Calculated properties

Formula & Symmetry & System & Method & Remark & Result & measured \\
\hline
GaN & - & calcium substituting for gallium neighboring calcium substituting for gallium & hybrid DFT (HSE06) & - & metastable (-/0) defect level above the top of the valence band 0.47 eV; metastable (-/0) defect level below the bottom of the conduction band 2.72 eV & - \\
monoclinic AlICl$_{6}$ & P2$_{1}$ & beryllium substituting for aluminum & DD-RSH-CAM & further charges may be stable & (-/0) defect level above the top of the valence band 2.15 eV; (-/0) defect level below the bottom of the conduction band 2.87 eV & - \\
rhombohedral Y$_{3}$InO$_{6}$ & R$\bar{3}$ & missing oxygen atom, site 18f at 0.03 0.21 0.4 & DD-RSH-CAM & further charges may be stable & (+/2+) defect level above the top of the valence band 3.85 eV; (+/2+) defect level below the bottom of the conduction band 2.72 eV; (0/+) defect level above the top of the valence band 4.15 eV; (0/+) defect level below the bottom of the conduction band 2.43 eV & - \\
quartz (SiO$_{2}$) & P3$_{2}$21 & aluminum substituting for silicon neighboring magnesium substituting for silicon & hybrid DFT (HSE06) & the host may rearrange around Al_Si–Mg_Si(0) & net spin magnetic moment m$_{s}$ at defect charge 0 1 μ_B & - \\
zinc-blende ZnS & - & chlorine substituting for sulfur neighboring chlorine substituting for sulfur & DFT (r2SCAN) & the host may rearrange around Cl_S–Cl_S(0) & metastable (0/+) defect level above the top of the valence band 1.84 eV & - \\
monoclinic InAl$_{7}$N$_{8}$ & Cm & magnesium substituting for indium & r2SCAN with HSE06 band edges & further charges may be stable & ZPL of the conduction-band-to-defect transition (initial charge state 0) 3.57 eV; structural relaxation energy after a defect of charge 0 captures an electron 0.58 eV; mean energy of the phonons coupled to electron capture by a center of charge 0 74 meV; Huang–Rhys factor (lower bound) for electron capture in the 0 charge state 7.8; classical electron capture barrier ΔE$_{b}$ (initial charge 0) 3.85 eV; vertical emission energy for radiative electron capture by the 0 state 2.99 eV & - \\
monoclinic HfO2 & P21/c & In on Hf's site next to Sr on Hf's site & PBE0 & the host may rearrange around In_Hf–Sr_Hf(-1) & metastable (2-/-) defect level above the top of the valence band 2.08 eV & - \\
Ir0.746Pt0.254 & Fm-3m & random alloy & DFT (r2SCAN) & - & mixing energy 48.6 meV atom⁻¹; regular solution parameter Ω 0.257 eV per shared site; D$_{calc}$ 22.14 g cm⁻³; deviation from Vegard's law, (V − V$_{Vegard}$)/V$_{Vegard}$ 0.0 % & - \\
orthorhombic NaLaGa$_{4}$S$_{8}$ & Fddd & missing gallium atom, site 32h at 0.09 0.3 0.25, in the growth that favours it most & r2SCAN with HSE06 band edges & further charges may be stable & formation energy (E$_{F}$ = E$_{g}$/2) 2.20 eV & - \\
monoclinic Bi$_{3}$In$_{5}$S$_{12}$ & C2/m & neutral missing bismuth atom, site 4i at 0.45 0 0.29, Bi-rich & DFT (r2SCAN) & - & formation enthalpy 2.8 eV & - \\
hexagonal CuAuGa$_{2}$O$_{4}$ & P$\bar{6}$m2 & (10$\bar{1}$0) facet, AuO$_{2}$-terminated, with 2 Ga beneath, from the bulk band edges & DFT (r2SCAN) & - & CBM depth below vacuum 4.5 eV & - \\
GeTe$_{1-x}$Se$_{x}$ (x = 0.378) & R3m & random solid solution & r2SCAN+rVV10 & - & average germanium–tellurium nearest-neighbour (NN) separation 2.81 angstrom; average germanium–selenium nearest-neighbour (NN) separation 2.63 angstrom & - \\
triclinic Ge$_{4}$Se$_{3}$S & P$\bar{1}$ & missing sulfur atom, in the growth that favours it most & r2SCAN+rVV10 with HSE06 band edges & - & formation energy at the VBM for charge state +2 1.09 eV; formation energy at the VBM for charge state +1 1.68 eV; formation energy at the VBM for charge state 0 1.81 eV; formation energy at the VBM for charge state -1 2.62 eV; formation energy at the VBM for charge state -2 3.53 eV & - \\
orthorhombic Ba$_{2}$BiSb$_{2}$ & Immm & (011) facet, Sb-terminated, with Ba beneath & r2SCAN+rVV10 & - & work function φ 3.3 eV & - \\
rhombohedral SnTe$_{2}$ & R$\bar{3}$m & - & r2SCAN+rVV10 & - & layer-to-layer distance in the crystal 6.26 angstrom; minimum interlayer atom–atom distance 3.55 angstrom & - \\
Zn2GaPN4 & I-4 & (001) surface, ending in half a plane of N over ZnP, from the bulk band edges & hybrid DFT (HSE06) & - & CBM depth below vacuum 4.3 eV & - \\
Sc$_{x}$Bi$_{1-x}$VO$_{4}$ (x = 0.5) & I4$_{1}$/amd & random solid solution & DFT (r2SCAN) & - & ΔH$_{f}$ -2.6 eV per atom & - \\
Sr2InGa2 & C2/m & (010) surface, ending in Sr2InGa2 over Sr2InGa2 & DFT (r2SCAN) & - & outward relaxation of surface In atoms relative to the slab center 0.07 angstrom; outward relaxation of surface Sr atoms relative to the slab center 0.06 angstrom & - \\
tetragonal Eu$_{3}$Bi$_{2}$S$_{4}$F$_{4}$ & I4/mmm & - & r2SCAN+rVV10 & - & total DOS at the Fermi energy calculated with SOC 1.27 per eV per atom & - \\
TaMnRuRh & F-43m & (110) surface, ending in TaMnRuRh over TaMnRuRh & DFT (r2SCAN) & - & work function φ 4.7 eV & - \\
bixbyite In$_{2}$O$_{3}$ & Ia$\bar{3}$ & titanium diffusing interstitially, net charge +4 & hybrid DFT (HSE06) & In r2SCAN a form with the displaced host atom further from the guest, or the host further rearranged, lies up to 0.2 eV below the lowest compact form & 3D migration barrier 1.11 eV & - \\
monoclinic CuAlSeS & Cc & (010) facet, AlSeS-terminated, with Cu beneath, from the bulk band edges & hybrid DFT (HSE06) & - & ionization potential (IP) 6.1 eV & - \\
Ba8Al10O5(BO3)12 & P-1 & Al on B's site, site 2i at 0.4 0.72 0.65 & r2SCAN with HSE06 band edges & further charges may be stable & (2-/0) defect level above the top of the valence band 5.79 eV; (2-/0) defect level below the bottom of the conduction band 0.46 eV & - \\
α-quartz GeO$_{2}$ & P3$_{1}$21 & nickel diffusing interstitially, singly positive, unpaired electrons: 1 & DFT (r2SCAN) & - & migration energy (E$_{m}$) parallel to [0 0 1] 0.35 eV; migration barrier ΔE$_{m}$ in all three dimensions (upper limit) 1.00 eV & - \\
fergusonite GdTaO$_{4}$ & C2/c & (110) facet, GdO-terminated, with O beneath, from the bulk band edges & DFT (r2SCAN) & - & CBM depth below vacuum 1.0 eV & - \\
cubic Ca$_{3}$Tl & Fm$\bar{3}$m & (111) facet, Ca-terminated, with Tl beneath & DFT (r2SCAN) & - & work function φ 2.2 eV & - \\
Ba8NiPdAu2 & P2/m & (010) surface, ending in Ba2Ni over Ba2Au & DFT (r2SCAN) & - & work function φ 2.2 eV & - \\
Zr6CuO & P-1 & (010) surface, ending in half a plane of O over Zr & DFT (r2SCAN) & - & work function φ 3.4 eV & - \\
orthorhombic Rb$_{2}$Pt$_{3}$S$_{4}$ & Fmmm & samarium substituting for platinum, site 8e at 0.25 0.25 0 & r2SCAN+rVV10 with HSE06 band edges & 4f levels left out & (0/+) defect level above the top of the valence band 1.55 eV; (0/+) defect level below the bottom of the conduction band 0.82 eV & - \\
rock-salt PbSe & Fm$\bar{3}$m & thallium substituting for lead, in the growth that favours it most & r2SCAN+rVV10 with HSE06 band edges & - & formation energy (E$_{F}$ = E$_{g}$/2) -0.18 eV & - \\
Si & - & substitutional gallium impurity & r2SCAN with HSE06 band edges & - & (-/0) defect level above the top of the valence band 0.14 eV; (-/0) defect level below the bottom of the conduction band 1.00 eV & Si (Fd-3m): defect level above the valence band 0.0723 eV (for Ga, acceptor, optical ionization energy), defect level above the valence band 71 meV (for Ga, acceptor, ground state) \\
Al$_{x}$V$_{1-x}$Sb (x = 0.933) & F$\bar{4}$3m & random solid solution & hybrid DFT (HSE06) & - & calculated energy gap 1.1 eV & - \\